Task: estimate the DFT-PBEsol result for Li2FeCoO4 in Imm2, orthorhombic (remark: doubtful).
Answer: energy of mixing from LiCoO2 and LiFeO2 in the P63/mmc structure -29.40 meV/atom